DFT results

At the DFT (r2SCAN) level, SmMn2Si2 [#139] shows a maximum local spin moment of 5.376 Bohr magnetons. At the RPBE level, the Cd_{Ga} defect in GaAl2N3 [#156] (1 in 4) shows a maximum local spin moment of 0.293 Bohr magnetons.